{"formula": "K2AgF3", "sg": "Immm", "xc": "r2SCAN+SOC", "atomic volume [Å³/atom]": 17.3}